r2SCAN meta-GGA run on ordered Cd0.5Hg0.5Se in Cm, no. 8 finished: shortest Cd–neighbor distance in the first coordination shell = 2.655 Å, maximum distance from Cd to its first-shell neighbors = 2.663 Å